When TiC2O6 (#21) is calculated with DFT (PBEsol), the density is 2.725 g/cm³, the mean distance to the nearest neighbour is 1.421 Å, the lattice constant a is 4.243 Å, the lattice constant b is 8.979 Å, the lattice constant c is 5.371 Å and the mean distance from C to its 4 nearest neighbours is 1.389 Å.
We ran BLYP on a (110) slab of NiZn (t ≈ 8 Å, outermost Zn atoms replaced with Mn) and found that its net moment is 1.14 μB per atom.